Computed values

freestanding Ga2O3 membrane with (-201) faces and 6 cation layers, taken from the β polymorph (C2/m), indexed on a 12.2 × 3.0 × 5.8 Å cell, 2×1 cell, with 2 × (O replaced by NH) on each face per 45 Å² cell / r2SCAN+rVV10 (remark: not checked against measurements) / avg. M–NH bond length (surface NH, bound to 3 cations): 1.93 Å / mean Bader charge q_B of surface NH species shared by 3 metal centres: -1.05 e / mean cation–O bond length for 3-coordinate O at the surface: 1.89 Å / ⟨q_Bader⟩ of surface O_3c: -1.28 e / mean cation–O bond length for 4-coordinate O at the surface: 2.04 Å / ⟨q_Bader⟩ of surface O_4c: -1.31 e
a free-standing (011) film of 8 cation layers cut from monoclinic (P21/c) Hf0.5Zr0.5O2, Hf and Zr in alternate planes, with 1 × (O replaced by NH) on each face per 38 Å² cell / r2SCAN+rVV10 (remark: not checked against measurements; sensitive to the arrangement of H) / mean d(cation–NH) for NH bonded to 3 cations on the face with higher E_vac: 2.31 Å / avg. Bader charge of 3-fold cation-coordinated NH on the slab face with higher E_vac: -1.23 e / average bond length of 2-fold coordinated O at the surface with the higher vacuum level: 1.97 Å / mean Bader charge q_B of oxygen with 2 cation neighbours at the face where the vacuum level is higher: -1.22 e / average bond length of 3-fold coordinated O at the surface with the higher vacuum level: 2.11 Å / mean Bader charge q_B of oxygen with 3 cation neighbours at the face where the vacuum level is higher: -1.32 e
freestanding (101)-oriented HfO2 thin film 8 cation layers thick, cut from the ferroelectric orthorhombic Pca2_1 phase, polar axis ∥ c, 3 O removed and 3 NH put in instead at each surface of a 36 Å² cell / r2SCAN+rVV10 (remark: not checked against measurements; it may have no barrier to the lower form; only metastable) / average bond length of NH coordinated to 3 cations on the negatively polarized surface: 2.25 Å / mean Bader charge on NH bonded to 3 cations at the negative polar face: -1.24 e / d_avg(NH2–cation) for 1-coordinate NH2 at the negative polar surface: 2.05 Å / average QTAIM charge of NH2 with 1 cation neighbor at the surface with negative polarization charge: -0.61 e / mean cation–O bond length for 3-coordinate O on the negatively polarized surface: 2.09 Å / average Bader charge of 3-fold cation-coordinated oxygen at the negatively polarized surface: -1.31 e